Simulation summary

[DFT-r2SCAN] Pd3Ag2S (space group P4132), neutral S-on-Pd antisite, 24-atom cell: DOS near EF (about ±0.4 eV) = 0.312 states/eV per atom
[DFT-PBEsol] (100)-oriented orthorhombic copper germanium selenide surface (space group Cmc21, No. 36), 17.5 Å thick: electron affinity (EA) = 4.41 eV
[PET-MAD-S 1.6 (machine-learned potential)] Y5AgIn4 (space group P4/mmm): elastic stiffness c44 = 40.20 GPa, VRH Poisson's ratio = 0.289, longitudinal wave speed cL in a polycrystal = 3.866 km s⁻¹, polycrystalline transverse sound velocity = 2.107 km s⁻¹, elastic-constant Debye temperature TD = 235.8 K
[DFT-PBEsol] tetragonal Fe2Sr2Ca3BaO12 (space group P-4, No. 81) (remark: doubtful): DOS near EF (about ±0.4 eV) = 0.412 states/eV per atom, spin polarization near the Fermi level = -43.54 %
[HSE06@PBE] (10-11)-oriented trigonal Zn2CaP2 surface (space group P-3m1, No. 164), 9.2 Å thick: calculated lowest direct band-gap energy E_dir = 1.820 eV
[DFT-HSE06] monoclinic NbVO4 (space group C2/c, No. 15): unit cell dimension a = 6.559 Å, lattice parameter b = 10.29 Å, c = 4.860 Å, mass density = 5.708 g/cm^3, mean NN distance = 1.936 Å, ∠(a, c) of the conventional cell = 132.5 °
[DFT-HSE06] tetragonal Cu5YLa4 (space group P4/mmm, No. 123): calculated E_gap = 0.00 eV
[BEEF-vdW] monoclinic SnSc5Te5 (space group C2/m, No. 12): calculated E_gap = 0.00 eV
[r2SCAN0] hexagonal Bi2KCs5 (space group P-6m2, No. 187), K_Cs (q = 0) (next to 3 Bi and 6 Cs), periodic cell with 32 atoms: calculated widest band gap in the vicinity of the Fermi level = 0.994 eV, calculated gap between the highest occupied and lowest unoccupied levels = 0.994 eV
[DFT-r2SCAN] monoclinic copper (space group C2/m, No. 12), Pd_Cu (site 1 of 2), 1/27 substitution: substitution energy = -0.37 eV
[DFT-HSE06] orthorhombic GeSi2 (space group Amm2, No. 38): calculated widest band gap in the vicinity of the Fermi level = 0.866 eV, calculated gap between the highest occupied and lowest unoccupied levels = 0.866 eV
[GW (G0W0 from HSE06)] La6SeSO6 (space group R3): calculated E_gap = 1.40 eV
[DFT-PBEsol] orthorhombic Sn3Si6C (space group Imm2, No. 44) (remark: without LO-TO splitting): ω_max(Γ) = 487 cm-1
[DFT-PBEsol] normal spinel nickel(II) aluminate, Co_Ni, dopant: Co, 25% (remark: doubtful: the cells may differ in a second way, such as a distortion that only some of them made, so their differences needn't come from the stated change): DOS near EF (about ±0.4 eV) = 0.428 states/eV per atom
[optB86b-vdW] (110)-oriented monoclinic PdIrSi2 surface (space group P21/m, No. 11), 8.8 Å thick (remark: doubtful: it includes the strain energy of another functional's geometry): E_surf = 2.16 J/m2
[DFT-HSE06] (11-20)-oriented hexagonal GaPtCa surface (space group P-6m2, No. 187), 6.4 Å thick (remark: doubtful: it includes the strain energy of another functional's geometry): E_surf = 1.08 J/m2